DFT results

compound	system	functional	remark	energy of the initial state relative to the neutral dangling bond alone, H2 in the gas and a hole at the valence edge of InAs [eV]	energy of the transition state relative to the neutral dangling bond alone, H2 in the gas and a hole at the valence edge of InAs [eV]	energy of the final state relative to the neutral dangling bond alone, H2 in the gas and a hole at the valence edge of InAs [eV]
dangling-bond center As2O≡In• near the interface between HfO2 and an In-terminated InAs(001) substrate	0.3 Å into the InAs from interface 1, the upper cation-terminated (001) face of InAs against HfO2, total charge +1, reaction: In-H + H on an anion → bare In + H2	r2SCAN meta-GGA	one path at one site in one model; not checked against measurements	-1.17	-0.48	-0.62